Q: What does rev-vdW-DF2 give for the band of the Si-O stretch of OH bonded to Si (mixed with the motion of the slab's own bonds; the higher in wavenumber of 2 such; 2 modes per cell) at the reacting site after the step O-SiMe3* + SiCl4 → O-SiCl3* + SiMe3Cl (earlier: SiMe3(NMe2) binds at O-H and loses NMe2 as HNMe2) on (101) surface of α-cristobalite SiO2 with 4.9 Q³ silanols/nm² (slab model with a cell area of 1.6 nm²) (remark: not checked against measurements; the product may have lower forms)?
A: The infrared intensity (per cell, field normal to the surface) is 5.2 km/mol.

Task: estimate the GGA-PBEsol result for the band of the rock of PH2 bonded to Si (one mode per cell) at the reacting site after the step PH3(g) → PH2* + H* (at the two atoms of one dimer (bare Si and bare Ge)) on adsorbate-free Si(001)-(2x1) (slab model with a cell area of 2.4 nm²) (remark: not checked against measurements; the product may have lower forms).
Answer: infrared intensity (per cell, field normal to the surface) 2.3 km/mol

Q: What does r2SCAN+rVV10 give for the band of the O-H stretch of weakly hydrogen-bonded OH bonded to Hf (one mode per cell) at the reacting site after the step O-H* + RuCp2 → O-Ru(C5H5)* + CpH on (-111) facet of monoclinic HfO2 hydroxylated to 2.3 terminal and 2.3 bridging OH sites per nm² (slab model with a cell area of 1.3 nm²) (remark: not checked against measurements; the product may have lower forms)?
A: The infrared intensity (per cell, field normal to the surface) is 11 km/mol.

Q: What does r2SCAN+rVV10 give for the band of the antisymmetric deformation of CH3 bonded to N (mixed with the antisymmetric deformation of CH3 bonded to C; 2 modes per cell) at the reacting site after the step N-Hf(NH2)(NEtMe)2* + NH3 → N-Hf(NH2)2(NEtMe)* + HNEtMe (earlier: Hf(NEtMe)4 binds at N-H and loses NEtMe as HNEtMe, then NH3 replaces the grafted group's NEtMe with NH2, releasing HNEtMe) on β-Si3N4(0001) with 6.0 NH2 and 6.0 NH per nm² (1.5 nm² cell) (remark: not checked against measurements; the product may have lower forms)?
A: The infrared intensity (per cell, field normal to the surface) is 1.2 km/mol.

Task: estimate the rev-vdW-DF2 result for the band of the Si-N stretch of N bonded to two C and Si (mixed with the symmetric N-C stretch of CH3 bonded to N; one mode per cell) at the reacting site before the step O-H* + O-SiMe2(NMe2)* → (O)2SiMe2* + HNMe2 (earlier: SiMe2(NMe2)2 binds at O-H and loses NMe2 as HNMe2) on OH-terminated amorphous InGaZnO4 (6.9 OH nm⁻²) (slab model with a cell area of 1.2 nm²) (remark: not checked against measurements; one small patch, and a learned potential made the glass).
Answer: infrared intensity (per cell, field normal to the surface) 19 km/mol

Task: estimate the r2SCAN+rVV10 result for the band of the Al-O stretch of OH bonded to two Al and Hf (the higher in wavenumber of 2 such; one mode per cell) at the reacting site before the step O-H* + (O)2HfCl2* → (O)3HfCl* + HCl (earlier: HfCl4 binds at O-H and loses Cl as HCl, then the grafted group loses Cl as HCl to another O-H) on hydroxylated α-Al2O3(0001) surface with 15.3 bridging OH groups per nm² (slab model with a cell area of 1.4 nm²) (remark: not checked against measurements; less sure, as it couples to atoms that were held).
Answer: infrared intensity (per cell, field normal to the surface) 28 km/mol

Q: What does GGA-PBEsol give for the band of the symmetric stretch of H bonded to Ru and Si (mixed with the antisymmetric stretch of H bonded to Ru and Si; 2 modes per cell) at the reacting site before the step SiH2Cl* → SiH2* + Cl* (earlier: SiH2Cl2 dissociates at its bond to Cl) on bare Ru(0001) (1.0 nm² cell) (remark: not checked against measurements; two H had left the Si atom beforehand, which the equation doesn't show)?
A: The infrared intensity (per cell, field normal to the surface) is 5.9 km/mol.

Q: What does GGA-PBEsol give for the band of the C-H stretch of CH3 bonded to Mo and Si (the lower in wavenumber of 2 such; 2 modes per cell) at the reacting site after the step SiMe3(NMe2) → SiMe3* + NMe2* on bare Mo(110) (1.1 nm² cell) (remark: not checked against measurements; the product may have lower forms)?
A: The infrared intensity (per cell, field normal to the surface) is 0.6 km/mol.